H₁₀Mg₃Sr₂ (space group C2/m), hole-type charge carriers | HSE06 with spin–orbit coupling | Seebeck coefficient (1e+18 cm⁻³ doping, 600 K) 679 μV K⁻¹ | Seebeck coefficient (1e+19 cm⁻³ doping, 600 K) 481 μV K⁻¹ | Seebeck coefficient (1e+20 cm⁻³ doping, 600 K) 286 μV K⁻¹ | Seebeck coefficient (1e+21 cm⁻³ doping, 600 K) 112 μV K⁻¹
O₁₁Si₄V₂ (space group P1̄), temp. 600 K | r²SCAN+U | phonon frequency below which 50% of the heat is carried 66 cm-1 | phonon frequency below which 90% of the heat is carried 400 cm-1
F₅FeMn (space group C2/c) | HSE06 | optical permittivity ε_opt 2.57 | refraction index 1.60 | linear birefringence 0.132 | electronic zero-frequency reflectivity R(0) 0.053 | electronic polarizability volume 7.54 Å³ per formula unit
Rb2Be2Si2O7 (space group Pnn2) | r2SCAN | main Raman peak position 315 cm-1 | percentage of the total Raman spectral area in the strongest line 39 | Raman efficiency of the strongest peak 15 ×10⁻⁹ per cm per sr | total Raman efficiency S_tot 39 ×10⁻⁹ per cm per sr | isotropic average of the electronic dielectric tensor 2.40